DFT results

the gas-phase dissociative ionization e⁻ + GaMe(vinyl) → GaMe + C2H3⁺ + 2 e⁻ by ωB97M-V//ωB97X-D3(BJ) (remark: not checked against measurements) → thermochemical threshold Eth(0 K) 10.17 eV
CCCHCC on the Sc/Si-terminated ScSi(010) surface (c < a < b setting) by r2SCAN+rVV10//rev-vdW-DF2 (remark: the same calculation in rev-vdW-DF2 missed its lab check) → formation energy relative to CH₄(g) and H₂(g) 8.48 eV
amorphous SiO₂ with 4.1×10¹⁴ OH/cm², reaction O-[C3H9Si]* + SiH(NMe2)3 → O-SiH(NMe2)2* + [C3H9Si]NMe2 (SiH(NMe2)3 = tris(dimethylamino)silane) at a full inhibitor layer of (dimethylamino)trimethylsilane (bound by SiMe3(NMe2) + H* → SiC3H9* + C2H7N; 2.8 per nm²), less one molecule per cell,, A = 1.45 nm², P = 10 Pa by transition-state theory on optB88-vdW//r2SCAN+rVV10 (remark: not checked against measurements; one patch of a glass that a learned potential made; the slab has a lower form; with estimated vibrations) → log10(r_net / s⁻¹) per site at 150 °C, competing reactions neglected -22.4, log10(r_net / s⁻¹) per site at 250 °C, competing reactions neglected -18.7, log10(r_net / s⁻¹) per site at 350 °C, competing reactions neglected -16.2
Ir(111) with 3.9 F per nm² on its terrace, etch step *IrF3 + *F → IrF4(g) (the Ir is an adatom, and takes F from the terrace), 1.02 nm² cell by r2SCAN+rVV10 (remark: a structure isn't fully relaxed) → q_Bader(Ir, reacting atom) at the TS 1.36 e, q_Bader(F, reacting atom) at the TS -0.58 e
the gas-phase ion-pair formation e⁻ + FeI(CO) → FeI⁻ + CO⁺ + e⁻ by ωB97M-V//ωB97X-D3(BJ) (remark: not checked against measurements) → thermochemical threshold Eth(0 K) 14.00 eV
bare molybdenum(110), reaction C2F3O* → CF3* + CO* at a full inhibitor layer of CF3COOH (bound by CF3COOH → C2OF3* + O* + ½ H2; 3.9 per nm²), 1.54 nm² supercell by transition-state theory on rev-vdW-DF2//r2SCAN+rVV10 (remark: r2SCAN+rVV10 missed its lab check on layers' densities and losses; faster ways of decomposing weren't searched; the product can fall back, so it assumes a further step that takes 1 s; the products may lie far above their lowest places) → log10(r_net / s⁻¹) per site at 150 °C, competing reactions neglected -16.4, log10(r_net / s⁻¹) per site at 250 °C, competing reactions neglected -13.2, log10(r_net / s⁻¹) per site at 350 °C, competing reactions neglected -11.1, log10(r_net / s⁻¹) per site at 450 °C, competing reactions neglected -9.6
amorphous In2O3, O atom (bonded to 3 In; 3.21 Å from the defect) at interstitial H (charge -1; as a hydroxyl; nearest metals In at 2.6 Å, In at 2.7 Å, In at 3.0 Å, In at 3.2 Å and In at 3.2 Å) by HSE06 on r2SCAN geometries (remark: such values missed their lab check; a learned potential made the glass; it may ionize in a larger cell; metals trap two of the electrons, and in HSE06 such forms are almost never as stable as charge +1; includes a lasting rearrangement of the glass) → electric quadrupole coupling constant C_Q of the O-17 nucleus -2.68 MHz
amorphous Ta₂O₅ with 4.7×10¹⁴ OH/cm², reaction O-H* + HfCp(OMe)3 → O-Hf(OMe)3* + CpH (HfCp(OMe)3 = (cyclopentadienyl)trimethoxohafnium), A = 1.27 nm², P = 10 Pa by transition-state theory on ωB97M-V//r2SCAN+rVV10 (remark: r2SCAN+rVV10 missed its lab check on sticking probabilities; includes a rearrangement of the surface; one patch of a glass that a learned potential made; the slab has a lower form; with estimated vibrations) → log10(r_net / s⁻¹) per site at 150 °C, competing reactions neglected -1.2, log10(r_net / s⁻¹) per site at 250 °C, competing reactions neglected 1.7, log10(r_net / s⁻¹) per site at 350 °C, competing reactions neglected 2.2, log10(r_net / s⁻¹) per site at 450 °C, competing reactions neglected 1.1
amorphous In-Ga-Zn oxide (In:Ga:Zn = 10:1:1), O atom (bonded to 3 In and 1 Zn; 2.51 Å from the defect) at an O vacancy (charge +2; the missing O was bonded to 3 In and 1 Zn; nearest metals Zn at 2.3 Å, In at 2.3 Å, In at 2.4 Å, In at 2.7 Å and Zn at 3.1 Å) by r2SCAN (remark: such values missed their lab check; a learned potential made the glass; the sign means little, as η is near 1) → electric quadrupole coupling constant C_Q of the O-17 nucleus -1.77 MHz, quadrupole asymmetry parameter η 0.94
amorphous multicomponent oxide with In, Ga and Zn cations in a mole ratio of 3:1:1, In atom (neighbours O at 2.06, 2.11, 2.14, 2.16 and 2.20 Å; nearest metal In at 3.20 Å; 4.74 Å from the defect) at an O vacancy (charge +1; the missing O was bonded to 3 In and 1 Ga; nearest metals In at 1.9 Å, Ga at 2.0 Å, In at 2.7 Å, In at 2.7 Å and In at 3.6 Å) by HSE06 on r2SCAN geometries (remark: a learned potential made the glass; this form is never the stable one in HSE06) → s-projected atomic spin population (PAW sphere) 0.003 electrons, l = 1 projected spin population in the atom's PAW augmentation sphere 0.001 electrons, d-projected spin population within the atomic PAW sphere 0.001 electrons
Si(100)-(2×1):H, one H per surface dimer atom, reaction Si-H* + Si(nPr)Cl3 → Si-Si(nPr)Cl2* + HCl (ligand exchange on a hydrogen-ended surface), 1.18 nm² surface cell by r2SCAN+rVV10 → R(H-Cl) in the transition-state geometry, new bond 1.92 Å, d(Si–Si) at the TS (bond formed) 2.73 Å, TS bond length of the Si–H bond that is cleaved 1.75 Å, TS bond length of the Si–Cl bond that is cleaved 3.09 Å, lower-bound estimate of the transition structure's imaginary frequency 510 cm^-1
aqueous cleavage of the Ti-N bond of Ti(NH2)3-NHTi(NH2)3 (a cluster model of a nitrogen-rich nitride of Ti) by HCl, 3 more waters included explicitly, 1 mol dm⁻³ etchant with its components already associated, proceeds directly with no adduct by ωB97M-V/C-PCM//B3LYP-D4 (remark: this method missed its lab check; the change with temperature is unreliable; the metal has fewer neighbors than in many solids, so may react far more easily than its film; the metal may hold too few waters; ωB97M-V's barriers on metals are below measured ones; forms with a further bridge, which can be much lower, were left out) → decadic logarithm of the Eyring–Polanyi rate per bond in s⁻¹ at 80 °C with the pre-formed etchant complex at 1 mol dm⁻³ 3.6
Cl_1 on clean TiN(100) by RPBE (remark: not checked against measurements; the program warned about an electronic state) → adsorption energy relative to the free atom (negative = bound) -3.591 eV
clean, unfunctionalized surface of amorphous HfO₂, aniline adsorbed, A = 1.19 nm², P = 10 Pa by transition-state theory on rev-vdW-DF2//r2SCAN+rVV10 (remark: this method missed its lab check on desorption; one patch of a glass that a learned potential made) → log10 θ_mol,eq (fractional, non-reactive) at 250 °C 0.0
the gas-phase dissociative ionization e⁻ + CF3SO3H → SO2(OH) + CF3⁺ + 2 e⁻, parent molecule: trifluoromethanesulfonic acid by ωB97M-V//ωB97X-D3(BJ) (remark: not checked against measurements) → thermochemical threshold Eth(0 K) 11.85 eV
O vacancy in the near-interface region of amorphous Al₂O₃ on (001)-oriented bixbyite In₂O₃, 0.0 Å into the bixbyite In2O3 from interface 1, total charge 0, reaction: the O vacancy + H2 → 2 H on its cations by r2SCAN (remark: one path at one site in one model; only H's modes are counted; not checked against measurements) → zero-point energy contribution to the forward reaction barrier for hydrogen (¹H) -0.085 eV, ΔZPE of the forward barrier for D -0.060 eV, change in reverse barrier height due to zero-point energy, H case -0.089 eV, zero-point correction to the reverse barrier with deuterium -0.063 eV, ΔZPE of reaction for H 0.004 eV, reaction-energy shift from zero-point motion for ²H 0.003 eV
fluorosilicate glass (SiOF) with 7% F (modelled as Si36F8O68), reaction Si-F + HBr → Si-Br + HF of one molecule with one Si-F bond, at one 1.58 Å bond picked for a low product, with the attacked Si bonded to 1 F and 3 O, and the leaving F to 1 Si by rev-vdW-DF2 on r2SCAN+rVV10 geometries (remark: the same calculation in r2SCAN+rVV10 missed its lab check on reaction energies; the glass is a bond-switching model) → reaction energy (relative to the gas-phase molecule and pristine glass, by-product in the gas phase, negative if exothermic) 0.39 eV
gas-phase reaction [GaCl2I]2 → 2 GaCl2I by a collision-limit estimate on PBE0-D3(BJ) (remark: not checked against measurements) → upper-limit estimate of log10(k∞ / s⁻¹) at T = 200 °C 8.9, upper-limit estimate of log10(k∞ / s⁻¹) at T = 300 °C 10.7, upper-limit estimate of log10(k∞ / s⁻¹) at T = 400 °C 12.0
neutral Na atom interacting with a neutral Os atom in vacuum, lowest state identified, atoms colliding head-on, vs. initial relative kinetic energy by scalar-relativistic r2SCAN (remark: not checked against measurements; lacks spin-orbit coupling, which matters here) → distance of closest approach r0 at E = 1 eV 1.944 Å, distance of closest approach r0 at E = 3 eV 1.790 Å, distance of closest approach r0 at E = 10 eV 1.525 Å, distance of closest approach r0 at E = 30 eV 1.265 Å, distance of closest approach r0 at E = 100 eV 0.993 Å
Ruddlesden-Popper phase Sr₃Ti₂O₇, film orientation: (001), biaxial strain: -0.5%, SG: I4/mmm by DD-PBE0 on r2SCAN+rVV10 geometries (remark: not checked against measurements) → computed band gap Eg 3.6 eV
hexagonal La₂O₃, H interstitial complexed with the H interstitial, lowest-energy structure taken separately for each charge by DD-r2SCAN (remark: not checked against measurements) → V_rel (q = +2, EF = VBM) 17.2 Å³, V_rel (q = +2, EF = CBM) 18.2 Å³, formation energy shift per percent of tensile biaxial (001) strain, q = +2, at EF = EV -62 meV/%, dE_f/dε for uniaxial stress ∥ [100] (ε > 0 in tension, q = +2, EF = E_VBM, min. over orientations) -21 meV/%, maximum strain derivative of the defect formation energy over orientations, uniaxial tension along [100], charge state +2, Fermi level at the VBM 5 meV/%
amorphous multicomponent oxide with In, Ga and Zn cations in a mole ratio of 1:3:6, H atom (neighbours Ga at 1.66 Å (which has 3 O), Zn at 1.82 Å (3 O); nearest O at 2.69 and 2.87 Å) at an O vacancy holding one H (charge +1; as H on metal; the missing O was bonded to 1 In, 2 Ga and 1 Zn; nearest metals Ga at 1.8 Å, Zn at 1.9 Å, In at 2.6 Å, Ga at 2.9 Å and Ga at 3.3 Å) by HSE06 on r2SCAN geometries (remark: such values missed their lab check, which had only other elements; a learned potential made the glass; includes a lasting rearrangement of the glass) → ²H NMR quadrupolar coupling parameter C_Q 0.061 MHz, quadrupole asymmetry parameter η 0.44
Pd (Fm3̄m, No. 225), H interstitial, p(H₂) = 1 bar, compound formation neglected by PBEsol on rescaled r2SCAN geometries (remark: run without spin, though r2SCAN would give the crystal moments; beyond the dilute limit, so only a formal value) → log10 of the hydrogen solubility (atoms per host atom) at 100 °C 3.4, log10 of the hydrogen solubility (atoms per host atom) at 400 °C 0.9, log10 of the hydrogen solubility (atoms per host atom) at 800 °C -0.2
abstraction ZrF₄(g) + SiH₃(g) → ZrF₃(g) + SiH₃F(g) by r2SCAN-D4//ωB97X-D3(BJ) (remark: the same calculation in ωB97M-V missed its lab check on transition metals' reaction enthalpies) → reaction enthalpy ΔHr (298 K) 40.0 kJ/mol
a-InGaZnO₄, O atom (bonded to 1 In and 3 Zn; 2.53 Å from the defect) at an O vacancy holding one H (charge -1; as H on metal; the missing O was bonded to 2 In, 1 Ga and 1 Zn; nearest metals In at 2.1 Å, Ga at 2.1 Å, Zn at 2.2 Å, In at 2.3 Å and Zn at 3.3 Å) by r2SCAN (remark: not checked against measurements; a learned potential made the glass; it may ionize in a larger cell; metals trap two of the electrons, and in HSE06 such forms are almost never as stable as charge +1; without the cell's charged background, about 0.2 eV higher per unit of positive charge; with the core hole its sign may differ) → initial-state O 1s core-level binding energy shift relative to the O average in the defect-free film 0.22 eV, initial-state chemical shift of the O 1s XPS binding energy from the same atom's defect-free value 0.28 eV
W-O cleavage by aqueous acetic acid in a WO₂(OH)-OWO₂OH cluster representing WO₃, explicit solvation by 3 further H2O, 1 mol dm⁻³ etchant, mechanism in which the metal first coordinates the new ligand by r2SCAN-D4/SMD//B3LYP-D4 (remark: this method missed its lab check; the change with temperature is unreliable; rough, as its top isn't a saddle; the metal has fewer neighbors than in many solids, so may react far more easily than its film; the metal may hold too few waters; ωB97M-V's barriers on metals are below measured ones; forms with a further bridge, which can be much lower, were left out) → log10 of the pseudo-first-order Eyring rate constant per bond in s⁻¹ at 80 °C and 1 mol/L etchant 5.5
perovskite SrTiO3 with 3 Ba for Sr in 4 formula units, lowest arrangement found, (001) film at -1% biaxial strain, space group P4mm, pseudocubic axes a ≤ b, single domain at 0 K and fixed strain by LDA (remark: the same calculation in r2SCAN+rVV10 missed its lab check; functionals give different space groups; for one orientation of the dopants; the cell is polar, so this may be a frozen ferroelectric's response; omits the quantum motion that keeps real SrTiO3 non-polar) → smallest principal component of the static permittivity tensor 45.4, median eigenvalue of the static permittivity tensor εs 316, largest principal zero-frequency dielectric constant 316
β-Si₃N₄ (P6₃/m, No. 176), Sb incorporated on the Si sublattice, spin state with total moment 0 μB for defect charge +1 and 1 μB for defect charge 0 by DD-r2SCAN (remark: one charge is never the lowest (negative U)) → (1+/0) thermodynamic transition level above the valence band edge 3.98 eV, (1+/0) thermodynamic transition level below the conduction band edge 2.97 eV
bare ruthenium(0001), reaction RuCpEt(CO)2 → C9H9O2Ru* + H* (by C-H scission; RuCpEt(CO)2 = dicarbonyl(cyclopentadienyl)(ethyl)ruthenium) at a full inhibitor layer of acetic acid (bound by AcOH → C2H3O2* + ½ H2; 7.6 per nm²), less one molecule per cell,, 1.57 nm² supercell by r2SCAN+rVV10 (remark: not checked against measurements) → TS energy relative to separated reactants 0.68 eV, activation energy from the adsorbed state 1.19 eV, change in transition-state energy on inhibition, inhibited minus uninhibited, most favourable site on each surface 3.72 eV
reaction of Zr(OH)₃(OHf(OH)₃) with H₂O₂ in water to yield Hf(OH)₃(OOH) and Zr(OH)₄, non-ionized species at 1 mol·L⁻¹ in pure water, solvent not modeled explicitly by PBE0-D3(BJ)/SMD//B3LYP-D4 (remark: checked against only a few measurements) → free energy of reaction ΔGr (T = 25 °C) 6.7 kJ/mol
gas-phase reaction NbCl5 + H2O → NbCl4(OH) + HCl by ωB97M-V//PBE0-D3(BJ) (remark: not checked against measurements) → ΔrH(298 K) -6.7 kJ/mol, G(products) − G(reactants) at 298 K and 1 bar -10 kJ/mol, G(products) − G(reactants) at 500 K and 1 bar -12 kJ/mol, G(products) − G(reactants) at 700 K and 1 bar -16 kJ/mol
interstitial O in amorphous In-Ga-Zn oxide (In:Ga:Zn = 2:3:1), at a site where it rests at charge 0 as a peroxide ion, with O bonded to In at 2.16 Å, In at 2.26 Å, and O bonded to In at 2.16 Å, In at 2.24 Å by HSE06 (remark: a learned potential made the glass; not checked against measurements, and a related check on crystals missed; a single hole may be bound too weakly; one site in one model) → effective correlation energy U_eff -0.24 eV